LC-ωPBE-D3(BJ)/SMD//B3LYP-D4 gives F⁻-assisted hydrolysis of the Si–N bond in the silicon nitride cluster model Si(NHSiH3)2(OH)-NHSiH3 in aqueous solution (3 further explicit waters, etchant at 1 mol/L, associative path) (remark: this method missed its lab check; the change with temperature is unreliable; ωB97M-V's Si-N barriers are far below those from measured etch rates) a log10 of the pseudo-first-order Eyring rate constant per bond in s⁻¹ at 80 °C and 1 mol/L etchant of -2.1.
PBEsol ΔSCF on r2SCAN+rVV10 geometries gives an O atom (bonded to Ru; one of 3 alike) of intact adsorbed RuO4 on fluorinated monoclinic HfO2(-111), with 18.3 F per nm² (coverage 0.76 per nm²) (remark: its lab check passed, but had no case like this; the surface is metastable, as it has a lower form; a bond of the surface opens; less sure, as electrons probably drifted into a level that the hole pulls down) a binding energy Eb of the oxygen 1s level with respect to the vacuum level of the surface without adsorbates (calibrated to one measured line) of 539.07 eV and an O 1s BE shift from the substrate signal of 1.24 eV.
HSE06 predicts that a Si atom (bonded to 3 O at 1.60 to 1.61 Å and 1 Cl at 2.02 Å; bonded to the added Cl; 3.8 Å into the amorphous SiO2 from the interface) at an O dangling bond (backed by one Si) with Cl in place of the O (charge 0; 4.0 Å into the amorphous SiO2 from the interface) in a stack of SiO2/Si(001) (remark: one small model of the interface) has a net charge on Si from ground-state IAO population analysis of 1.68 e.
rev-vdW-DF2//r2SCAN+rVV10 gives the reaction Cu(py)* + pyridine(g) → Cu(py)2* (py = pyridine) at a top Cu atom (originally bonded to 4 Cl) on CuCl2 (001) surface (1.67 nm² cell) (remark: not checked against measurements; a lower magnetic state may exist; a state may be metastable; its electronic state is in doubt) a ligand uptake energy (negative = exothermic) of -0.77 eV.
r2SCAN predicts that SiC in P63mc (4H polytype, in uniaxial strain normal to (11-20), lateral lattice held) has a strain energy at 1.2% tensile strain of 2.3 meV atom⁻¹, a strain energy at 3% tensile strain of 14.4 meV atom⁻¹, a strain energy at 6% tensile strain of 54.4 meV atom⁻¹, a strain energy at 9% tensile strain of 115.7 meV atom⁻¹, a strain energy at 12% tensile strain of 194.0 meV atom⁻¹ and a strain energy at 15% tensile strain of 285.4 meV atom⁻¹.
a collision-limit estimate on ωB97M-V//PBE0-D3(BJ) gives the gas-phase reaction Zr(NMe2)3(OSiH3) → Zr(NMe2)3 + OSiH3 (remark: not checked against measurements) an upper-bound log10 k(p→∞) at 200 °C, with k in s⁻¹ of -44.1, an upper-bound log10 k(p→∞) at 300 °C, with k in s⁻¹ of -33.1 and an upper-bound log10 k(p→∞) at 400 °C, with k in s⁻¹ of -25.3.
transition-state theory on rev-vdW-DF2//r2SCAN+rVV10 gives the reaction SiH4(g) → SiH3* + H* (dissociative adsorption) at the two atoms of one dimer (bare Si and bare Si) on clean, fully strained Si0.5Ge0.5(001)-2×1, lattice-matched in plane to Si (strain −2.0%) (2.36 nm² cell) (remark: r2SCAN+rVV10 missed its lab check on barriers; one random arrangement of the alloy) a log k (base 10, s⁻¹) referenced to the adsorbed state, T = 800 °C of 10.1 and a log k (base 10, s⁻¹) referenced to the adsorbed state, T = 1000 °C of 10.5.
r2SCAN predicts that crystalline InGaZnO4 (R3m) containing 7.7×10²⁰ cm⁻³ of substitutional Nb on 6.25% of the Zn positions (crystal with Ga and Zn in separate layers, periodic array of neutral dopants, at the undoped r2SCAN lattice, no spin-orbit coupling) (remark: the same calculation in HSE06 missed its lab check; dopant states pin the Fermi level, so the carrier count is an estimate) has a BM shift (undoped host, RBA, same electron density n) of 1.244 eV, an electron effective mass from the plasma frequency (undoped host, rigid bands, same n) of 0.437 m_0 and an unscreened plasma energy of the undoped host in the rigid-band approximation at the same electron concentration of 1.92 eV.
r2SCAN with HSE06 band edges gives a Cd_Cu center in cuprite (Cu2O) (with the pure elements as reservoirs) (remark: not converged with the cell's size; not checked against measurements) a defect formation energy with EF halfway between the VBM and CBM of 0.40 eV and a most stable charge state with the Fermi level at midgap of 1 e.
LAK on r2SCAN geometries gives a Ga atom (neighbours O at 1.85, 1.86, 1.87 and 1.91 Å; nearest metal Zn at 2.83 Å; 4.55 Å from the defect) at an O vacancy (charge +1; the missing O was bonded to 1 In, 1 Ga and 2 Zn; nearest metals Zn at 1.8 Å, Zn at 1.9 Å, Ga at 2.3 Å, In at 2.5 Å and Zn at 2.8 Å) in amorphous multicomponent oxide with In, Ga and Zn cations in a mole ratio of 1:3:6 (remark: a learned potential made the glass; this form is never the stable one in HSE06) a s-orbital spin population in the atom's PAW sphere of 0.002 electrons, a p component of the local spin magnetization in the PAW sphere of 0.002 electrons and a l = 2 spin population in the atom's PAW augmentation sphere of 0.000 electrons.
scalar-relativistic r2SCAN predicts that a free pair of neutral helium and iron atoms (lowest electronic state found) has a highest occupied orbital eigenvalue εH at 0.6 Å of -5.45 eV, a highest occupied orbital eigenvalue εH at 0.7 Å of -5.52 eV, a highest occupied orbital eigenvalue εH at 0.8 Å of -4.86 eV, a highest occupied orbital eigenvalue εH at 0.9 Å of -4.60 eV, a highest occupied orbital eigenvalue εH at 1 Å of -4.39 eV and a highest occupied orbital eigenvalue εH at 1.1 Å of -4.23 eV.
r2SCAN+rVV10//rev-vdW-DF2 gives an adsorption layer of PF3 on the molybdenum/nitrogen-terminated (001) facet of beta-phase Mo2N (1.08 nm² cell) (remark: not checked against measurements) a coverage-averaged adsorption energy at 5.6/nm², per adsorbate, negative when stable of -1.69 eV.
optB88-vdW//rev-vdW-DF2 gives the reaction Ni(iPr-dad)* → Ni* + iPr-dad* on Al/Ni-terminated NiAl(110) (iPr-dad: 1,4-diisopropyl-1,4-diazabutadiene) (remark: the same calculation in rev-vdW-DF2 missed its lab check; only an estimate, as no saddle converged) a barrier height from the adsorbed reactant to the transition state of 0.52 eV.
PBEsol predicts that the open [11-2] step on the (111) surface of Cu in #225 (unreconstructed, one layer high, from the vicinal (465) surface with terraces 12.6 Å wide, for the Cu atom with 8 neighbours within 3.03 Å) has a displacement Δz from the ideal bulk site along the outward normal of the vicinal surface of -0.09 angstrom, an average bond length change relative to bulk of -1.2 % and a centroid of the occupied d-projected DOS with respect to EF of -2.51 eV.
r2SCAN predicts that a K_Si center in alpha-quartz SiO2 in #154 (remark: this charge state isn't settled) has a nearest-neighbour K–O distance, charge state +2 of 2.54 angstrom, a distance of the K atom from the lattice site, charge +2 of 1.97 angstrom, a nearest-neighbour K–O distance, charge state 0 of 2.43 angstrom, a distance of the K atom from the lattice site, charge 0 of 1.77 angstrom, a nearest-neighbour K–O distance, charge state -1 of 2.36 angstrom and a distance of the K atom from the lattice site, charge -1 of 1.76 angstrom.
PBEsol (partly with r2SCAN force constants) + T-matrix and Boltzmann transport gives a Mo_Ge center in Ge-I (neutral, 2 unpaired electrons, 1e20 defects/cm³) (remark: the same calculation in r2SCAN missed its lab check; leaves out scattering by the defect's spin or reorientation; from a small supercell, whose images affect the defect strongly; the host's gap nearly or wholly closes in this functional) a suppression of the phonon thermal conductivity at 300 K of 37 % and a 300 K thermal resistivity rise due to defects of 12 m K/kW.